Calculated properties

formula  symmetry  case  method  remark  result  experiment
Heusler ScCu₂In  Fm3̄m  (110) face, film 4.5 angstroms in thickness  DFT-PBE  -  work function 4.00 eV  -
GaP  R-3m  (0001) surface, 18.9 Å film  PBEsol+D3+SOC  -  work function 4.61 eV  GaP (F-43m): work function = 4.7 eV
NaCuSe  P4/nmm  (100) face, film 6.0 angstroms in thickness  DFT-PBEsol  -  mean distance to the nearest neighbour 2.530 Å; distance between the film's outermost nuclei 4.507 Å; shortest distance between two atoms 2.368 Å  -
Ba3P  P-31m  Sr substituting for Ba, 1 in 18  DFT-r2SCAN  -  substitution energy 0.05 eV  -
Sn2GeSeTe2  P3m1  neutral Sn vacancy (next to 6 Te), 24-atom cell, from the pure elements  MACE-MPA-0 (machine-learned potential)  -  formation energy 0.62 eV  -
Al₅InAs₄Sb₂  C222  -  SevenNet-l3i5 (machine-learned potential)  -  longitudinal speed of sound in a polycrystal 4.715 km/s; transverse speed of sound in a polycrystal 2.447 km/s; elastic Debye temperature 272.0 K  -
germanium monosulfide  R3m  neutral missing germanium atom, 32-atom simulation cell  AM05  -  calculated gap between filled and empty levels 0.000 eV  -
MgSnSSe  R3m  (11-20) surface, 7.8 Å film  DFT (LDA)  -  calculated smallest direct gap 1.317 eV  -
ordered TaAs₁.₅P₀.₅  Cm  (010) face, film 6.7 angstroms in thickness  MACE-MPA-0+D3(BJ) (machine-learned potential)  -  surface energy 2.15 J/m²  -
SnPb₃Se₄  Pm3̄m  -  TPSS  -  volume 29.2 Å³ per atom  -
GaAlS₃  C2/m  -  HSE06@PBE  -  calculated band gap 2.63 eV  -
ordered W₀.₇₅Mo₀.₂₅S₂  Imm2  -  PBE+D3(BJ)  doubtful  electron effective mass 0.55 electron masses  -